[r2SCAN+SOC] GaNiZr in P-62m, Nb_Zr defect, 1 in 9 (remark: doubtful: it includes the strain energy of another functional's geometry): substitution energy = 0.96 eV
[DFT (LDA)] SiN2 in Pa-3: calculated largest energy gap near the Fermi level = 5.266 eV, calculated HOMO-LUMO gap = 5.266 eV
[DFT-HSE06] MgBaSi in Pnma: calculated Eg = 0.36 eV
[DFT-PBEsol] w-BN, Cl_N defect, 1 in 36 (remark: doubtful): net spin magnetic moment per cell = 0.121 μB, maximum spin magnetic moment on a single atom = 0.012 μB
[DFT-HSE06] Al2CuAgTe4 in I-42m: calculated largest energy gap near the Fermi level = 1.450 eV, calculated HOMO-LUMO gap = 1.450 eV
[DFT-r2SCAN] ordered Cs0.25Rb0.75Au(10-10) slab in R-3m, 8.3 Å film: calculated smallest valence-to-conduction band gap at the same k-point = 1.726 eV
[MACE-MPA-0 (machine-learned potential)] PtNiBa2O6 in P3m1 (remark: doubtful): B0 = 87 GPa
[DFT-r2SCAN] YLaO2Te(100) slab in I4mm, 8.0 Å film: surface formation energy = 0.91 J m⁻²
[HSE06+D3(BJ)] VWTa2S8 in P3m1, P_S defect (site 6 of 8), 1 in 24 (remark: doubtful: it includes the strain energy of another functional's geometry): substitution energy = 2.02 eV
[DFT (LDA)] HfSnS4, P substituting for S (next to 1 Hf and 2 Sn) in a sheet, 12.5% P (remark: doubtful): ionisation energy = 6.47 eV
[DFT-r2SCAN] Pd3FeTi4 in P4/mmm: heat of formation = -0.45 eV atom⁻¹
[DFT-r2SCAN] Chevrel-phase Mo3Se4, C_Se defect (3-fold site), 1 in 16: substitution energy = 2.87 eV